DFT results

Cr2FeAl in Pmmm, -2.4% biaxial strain in the (001) plane
functional: PBEsol
longest distance from Al to its first shell of neighbours: 2.825 Å
strain normal to the (001) plane: 1.365 %